{"compound": "LuB2C", "space_group": "Pbam", "method": "PBE", "volume [Å³ per atom]": 10.2}
{"compound": "Pb2S3", "space_group": "Pnma, no. 62", "system": "compare: mixture", "method": "LDA against the same mixture", "energy in LDA above the mixture of its competing phases [meV per atom]": 133}
{"compound": "TiSi (titanium monosilicide)", "space_group": "Cmmm, no. 65", "method": "r²SCAN", "bulk modulus [GPa]": 139}
{"compound": "Cu2Mg2Se2S", "space_group": "R3m, no. 160", "method": "HSEsol", "energy of formation [eV per atom]": -0.95}
{"compound": "SrCrSi2O6", "space_group": "P4/m", "method": "r2SCAN+U", "largest atomic moment [μB]": 2.87, "magnetisation [T]": 0.00, "lead of parallel spins over the best other order [meV per magnetic atom]": -333.6}
{"compound": "CsNiInF6", "space_group": "Imma, no. 74", "method": "r2SCAN+U", "shear modulus [GPa]": 27, "Young's modulus [GPa]": 69}
{"compound": "RbBe2PS", "space_group": "Amm2, no. 38", "method": "r²SCAN", "volume [Å³ per atom]": 19.9}
{"compound": "Na2Ge3O6", "space_group": "R-3, no. 148", "method": "r²SCAN", "theoretical band gap [eV]": 2.95}